Computed values

Crystal; Space group; Theory; Result
BiGaO3; R3c; r2SCAN+rVV10; total magnetic moment per atom 0.00 μB/atom
KSrPt2P2; P-6m2; r²SCAN; "density ρ 6.98 g cm⁻³; formation energy with respect to competing phases 81 meV/atom; cohesive energy 4.39 eV atom⁻¹; DOS(E_F) 0.75 per eV per atom"